Calculated properties

Calculations on Sc5MgP6 (space group C2/m) with r2SCAN yield an average QTAIM charge of Sc of 1.72 e, an average QTAIM charge of Mg of 1.68 e and an average QTAIM charge of P of -1.71 e.
Calculations on orthorhombic Sc4GaSbN (space group No. 63) with r2SCAN yield an average QTAIM charge of Sc of 1.51 e, an average QTAIM charge of Ga of -2.10 e, an average QTAIM charge of Sb of -1.95 e and an average QTAIM charge of N of -2.00 e.
With r2SCAN+rVV10, we obtain for monoclinic La6P2Te3S (space group No. 12) an average QTAIM charge of La of 1.57 e, an average QTAIM charge of P of -1.91 e, an average QTAIM charge of Te of -1.34 e and an average QTAIM charge of S of -1.59 e.
Calculations on monoclinic Y4RuPt (space group No. 15) with r2SCAN yield an average QTAIM charge of Y of 1.32 e, an average QTAIM charge of Ru of -2.45 e and an average QTAIM charge of Pt of -2.83 e.